Simulation summary

| compound | system | theory | remark | result |
|---|---|---|---|---|
| I4/mmm Ca2ZnN2(001) on P42/nmc ZrO2(001) | - | r2SCAN+rVV10 | - | work of separation per unit area 1.20 J/m²; shortest nearest-neighbor distance across the interface 2.28 Å; interface dipole -1.48 eV |
| Ru3La on amorphous Al2O3 | - | r2SCAN with HSE06 band edges | a learned potential made the glass; doubtful | barrier height ΦBp 4.841 eV |
| interfacial Cl interstitial, NiSi2(001) on Si(001) | impurity sheet density 1.69×10¹⁴ cm⁻² | hybrid DFT (HSE06) | another sort of site lies lower; a lone dopant may differ; an idealized interface; the same calculation in r2SCAN failed its lab check | ΔE (interstitial in Si bulk minus main interface site) 1.87 eV; relative energy of the interface interstitial (main interface site as zero) 0.00 eV; interfacial substitutional (Si site) energy offset from the main interface site -0.39 eV; ΔE (interstitial in NiSi2 interior minus main interface site) 4.23 eV |
| interface between amorphous MgO0.61N0.26 and single-layer WSe2 | - | dielectric-dependent PBE0 | a learned potential made the glass; this method failed its lab check | calculated forbidden gap width of the dielectric 3.254 eV |
| zircon-type YVO4 (100) covered by Tl (0001) | - | r2SCAN+rVV10 | - | equilibrium interfacial distance d0 2.45 Å |
| junction between β-AlGaO3 and β-Al1.5In0.25Ga0.25O3 (substrate: β-AlGaO3(001)) | - | a dielectric-dependent hybrid + SOC | - | CBM of the second layer relative to the first layer -0.070 eV; calculated band gap Eg of the first layer 6.349 eV; calculated band gap Eg of the second layer 6.374 eV |
| cubic VH2 (111)/tetragonal HfO2 (001) interface | - | r2SCAN+rVV10 | - | shortest nearest-neighbor distance across the interface 1.98 Å; interface dipole -0.06 eV |
| interface between amorphous Ti0.7Si0.3O1.22N0.52 and 4H-SiC | - | r2SCAN with hybrid band edges | a learned potential made the glass; this method failed a lab check: barrier for electrons | CBM of the insulator relative to the semiconductor -0.342 eV |
| Ru3Sb on amorphous Al2O3 | - | DFT (r2SCAN) | a learned potential made the glass | work function of the separated electrode 4.504 eV; unrelaxed W_sep 0.424 J/m² |
| rhombohedral CaCN2 (01-12) on top of cubic ZnSe2 (110) | - | r2SCAN+rVV10 with HSE06 band edges | - | VBM of the film relative to the substrate -0.97 eV; CBM of the film relative to the substrate 2.23 eV |
| interface between Nb5Si3 and Si (111), with Te segregated at the interface | - | DFT (r2SCAN) | - | interface energy E_int 1.41 J/m² |
| amorphous ZrO2–AgTi interface | - | DFT (r2SCAN) | a learned potential made the glass | work function of the separated electrode 3.676 eV; unrelaxed W_sep 2.618 J/m² |
| P-3m1 Ta2C(01-11) on Pnma NdScO3(100) | - | r2SCAN+rVV10 with HSE06 band edges | this method failed a lab check: a barrier's change between two metals on one substrate; 4f levels left out | barrier height ΦBn 1.72 eV; barrier height ΦBp 4.40 eV |
| Sc on AlN(10-10) | - | r2SCAN with HSE06 band edges | this method failed its lab check | barrier height ΦBn 2.19 eV; barrier height ΦBp 3.42 eV |
| orthorhombic Pb3O4 (100) on top of cubic CdS (110) | - | r2SCAN+rVV10 with HSE06 band edges | - | VBM of the film relative to the substrate 0.00 eV; CBM of the film relative to the substrate -0.37 eV |
| junction between β-Ga2O3 and β-Al1.25In0.5Ga0.25O3 (substrate: β-Ga2O3(001)) | - | a dielectric-dependent hybrid + SOC | - | CBM of the second layer relative to the first layer 0.412 eV; calculated band gap Eg of the first layer 5.041 eV; calculated band gap Eg of the second layer 5.597 eV |